First-principles data

At the r2SCAN level, magnesium replacing zirconium (Mg_Zr) (6-fold site) in hexagonal ZrO (substituted fraction x = 1/18) shows a density of states within about 0.4 eV of the Fermi level of 0.184 states/eV per atom.

According to r²SCAN+D3(BJ), phosphorus replacing selenium (P_Se) (site 1 of 3) in TaW₃S₂Se₆ (space group P6̄m2, hexagonal) (substituted fraction x = 1/18) has a density of states within about 0.4 eV of the Fermi level of 0.166 states/eV per atom.

According to PBEsol, Sc3NiCu2 (space group Cmmm) has a density of states within about 0.4 eV of the Fermi level of 0.731 states/eV per atom.

According to rVV10, a neutral Se vacancy (site 1 of 3) in W3VS5Se3 (space group P3m1) (36-atom cell) has a density of states within about 0.4 eV of the Fermi level of 0.179 states/eV per atom, a spin polarisation near the Fermi level of -8.27 %, a net spin moment of the cell of 0.963 μB and a largest spin moment on one atom of 0.277 μB.

At the r²SCAN+SOC level, a neutral zinc-on-silicon antisite (Zn_Si) (site 1 of 3) in La₂Rh₃ZnSi₄ (space group P4̄m2, tetragonal) (40-site supercell) shows a density of states within about 0.4 eV of the Fermi level of 0.600 states/eV per atom.

At the PBEsol level, yttrium replacing niobium (Y_Nb) in Nb₂C (space group P3̄m1, trigonal) (substituted fraction x = 1/18) shows a density of states within about 0.4 eV of the Fermi level of 0.573 states/eV per atom.

According to SG4, a neutral vacant titanium site (Va_Ti) in TiNbMo₂ (space group Fm3̄m, cubic) (32-site supercell) has a density of states within about 0.4 eV of the Fermi level of 1.069 states/eV per atom.

According to PBEsol, a neutral neon interstitial defect (Neᵢ) in YZn₂Al₂ (space group I4/mmm, tetragonal) (25-site supercell) has a density of states within about 0.4 eV of the Fermi level of 0.275 states/eV per atom.

According to r2SCAN, Zn substituting for Al in YAg8Al4 (space group C2/m) (1 in 8) has a density of states within about 0.4 eV of the Fermi level of 0.331 states/eV per atom.

At the optB88-vdW level, antimony replacing titanium (Sb_Ti) in ZrTi₂N₄ (space group Cmcm, orthorhombic) (12.5% Sb doping) shows a density of states within about 0.4 eV of the Fermi level of 0.081 states/eV per atom.

According to PBEsol, Ti2Rh8Zn3InGa2 (space group I4/mmm) has a density of states within about 0.4 eV of the Fermi level of 0.254 states/eV per atom and an energy of mixing from TiRh4Zn2Ga and TiRh4In2Ga in the P4/mmm structure of 5.277 meV/atom.

According to r2SCAN, Ti₃Mo₂Ni (space group P4/mmm, tetragonal) has a density of states within about 0.4 eV of the Fermi level of 1.050 states/eV per atom.

According to v2-sregTM, hydrogen replacing nitrogen (H_N) (site 1 of 2) in Nb₃CN₂ (space group P2₁, monoclinic) (substituted fraction x = 1/8) has a density of states within about 0.4 eV of the Fermi level of 0.367 states/eV per atom.

At the r²SCAN+SOC level, Zr₂TiGa₂ (space group C2/m, monoclinic) shows a density of states within about 0.4 eV of the Fermi level of 0.861 states/eV per atom.

According to HSE06, a neutral oxygen interstitial defect (Oᵢ) in MgAgF₄ (space group P2₁/c, monoclinic) (24-site supercell) has a density of states within about 0.4 eV of the Fermi level of 0.138 states/eV per atom.

According to r²SCAN+rVV10, germanium replacing aluminum (Ge_Al) in ZrCo₂Al (space group Fm3̄m, cubic) (substituted fraction x = 1/8) has a density of states within about 0.4 eV of the Fermi level of 0.393 states/eV per atom, a spin polarisation near the Fermi level of 65.83 %, a net spin moment of the cell of 9.003 μB and a largest spin moment on one atom of 0.876 μB.

According to HSE06, ZrTi₅C₆ (space group P3̄m1, trigonal) has a density of states within about 0.4 eV of the Fermi level of 0.104 states/eV per atom.

At the PBEsol level, Cl substituting for O (next to 2 Mg, 2 V and 2 Zn) in Mg6VZnO8 (space group P4/mmm) (6.25% Cl) (remark: doubtful: the moment doesn't fit the electron count, so bands are partly filled on this k-mesh) shows a density of states within about 0.4 eV of the Fermi level of 0.073 states/eV per atom, a spin polarisation near the Fermi level of 40.70 %, a net spin moment of the cell of 6.266 μB and a largest spin moment on one atom of 2.268 μB.

At the HSE06 level, gallium replacing titanium (Ga_Ti) in Ti₂Ag (space group I4/mmm, tetragonal) (substituted fraction x = 1/18) shows a density of states within about 0.4 eV of the Fermi level of 0.430 states/eV per atom.

According to HSE06+D3(BJ), a neutral Se vacancy (next to 2 Al and 1 Sb) in AlSbSe4 (space group C2/m) (36-atom cell) has a density of states within about 0.4 eV of the Fermi level of 0.219 states/eV per atom.

At the r²SCAN+rVV10 level, iron replacing cobalt (Fe_Co) in CoPtNi₂ (space group I4/mmm, tetragonal) (substituted fraction x = 1/8) shows a density of states within about 0.4 eV of the Fermi level of 0.947 states/eV per atom, a spin polarisation near the Fermi level of -70.61 %, a net spin moment of the cell of 33.31 μB and a largest spin moment on one atom of 3.257 μB.

According to PBEsol, AgZnBi (space group C2/m) has a density of states within about 0.4 eV of the Fermi level of 0.255 states/eV per atom.

At the r²SCAN+SOC level, a neutral vacant calcium site (Va_Ca) in Ca₂Pd₃AgSb₄ (space group P4̄m2, tetragonal) (30-site supercell) shows a density of states within about 0.4 eV of the Fermi level of 0.431 states/eV per atom.

According to BEEF-vdW, hafnium replacing zirconium (Hf_Zr) in MgZrPtAg (space group F4̄3m, cubic) (substituted fraction x = 1/8) has a density of states within about 0.4 eV of the Fermi level of 0.653 states/eV per atom.

According to LDA, Hf₂VSi₂Ge (space group Cmmm, orthorhombic) has a density of states within about 0.4 eV of the Fermi level of 0.760 states/eV per atom.

At the r²SCAN-L level, ordered NbSe₁.₇₅S₀.₂₅ (space group P3m1, trigonal) shows a density of states within about 0.4 eV of the Fermi level of 0.564 states/eV per atom.

According to r2SCAN, Ti6Sn2Pt (space group P-62m) has a density of states within about 0.4 eV of the Fermi level of 0.957 states/eV per atom.

According to r2SCAN, VIrCoGa (space group F4̄3m, cubic) has a density of states within about 0.4 eV of the Fermi level of 0.388 states/eV per atom, a spin polarisation near the Fermi level of 77.08 % and a largest spin moment on one atom of 1.626 μB.

According to r²SCAN+rVV10, phosphorus replacing silicon (P_Si) (next to 3 C) in Ge₂SiC (space group Pm, monoclinic) (substituted fraction x = 1/6) (remark: doubtful: the average over energy may be far from the value at the Fermi level itself, and can even change the other way) has a density of states within about 0.4 eV of the Fermi level of 0.090 states/eV per atom.

At the HSE12 level, Fe5Al8 (space group I-43m) shows a density of states within about 0.4 eV of the Fermi level of 0.251 states/eV per atom, a spin polarisation near the Fermi level of -6.94 % and a largest spin moment on one atom of 2.826 μB.

At the r²SCAN+rVV10 level, NbMoSn₂S₈ (space group Pmm2, orthorhombic) shows a density of states within about 0.4 eV of the Fermi level of 0.378 states/eV per atom.

At the HISS level, cadmium replacing indium (Cd_In) in L21 TmPd₂In (25% Cd doping) shows a density of states within about 0.4 eV of the Fermi level of 0.767 states/eV per atom, a spin polarisation near the Fermi level of -47.81 %, a net spin moment of the cell of 4.981 μB and a largest spin moment on one atom of 1.699 μB.